Computed values

reconstructed β-Si3N4(0001) without any termination, one impact of a neutral 50 eV Ar atom, incident at 30° from the normal, on a line that passes 0.99 Å from N 1.7 Å below the top and 1.98 Å from Si 1.9 Å below the top, slab at 0 K, depths below the host's highest atom, negative above it by r2SCAN molecular dynamics (remark: one trajectory, not a mean) -> projectile kinetic energy at 0.8 fs 50.03 eV, projectile kinetic energy at 5 fs 49.95 eV, projectile kinetic energy at 9.2 fs 49.56 eV, projectile kinetic energy at 13.4 fs 48.05 eV, projectile kinetic energy at 17.6 fs 42.52 eV, projectile kinetic energy at 23.1 fs 30.67 eV
bare MgO(100) slab, one impact of a neutral 5 eV H atom, incident along the normal, on a line that passes 1.09 Å from O at the top and 1.11 Å from Mg at the top, slab at 0 K, at the moment of the greatest force on the projectile by r2SCAN molecular dynamics (remark: the total energy wasn't well conserved; one trajectory, not a mean) -> kinetic energy (KE) of the impinging particle 1.45 eV
single layer of MoS2, one impact of a neutral 25 eV Ne atom, incident along the normal, aimed at a point 0.1 Å from the highest Mo atom, on a line that passes 1.77 Å from S at the top and 1.80 Å from S at the top, slab at 0 K, depths below the host's highest atom, negative above it by r2SCAN molecular dynamics (remark: one trajectory, not a mean) -> projectile kinetic energy at 0.8 fs 25.01 eV, projectile kinetic energy at 5 fs 24.76 eV, projectile kinetic energy at 9.3 fs 23.29 eV, projectile kinetic energy at 13.8 fs 18.57 eV, projectile kinetic energy at 19.2 fs 9.96 eV, projectile kinetic energy at 24.5 fs 0.08 eV
amorphous SiO2 with 4.1 Si-CH3 per nm², one impact of a neutral 35 eV Ar atom, incident along the normal, aimed at a point 0.1 Å from the middle of the widest gap between the top atoms, on a line that passes 1.83 Å from O 1.7 Å below the top and 1.53 Å from O 2.5 Å below the top, slab at 0 K, at the moment of the greatest force on the projectile by r2SCAN molecular dynamics (remark: the total energy wasn't well conserved; one trajectory, not a mean; a learned potential made the glass) -> kinetic energy (KE) of the impinging particle 11.67 eV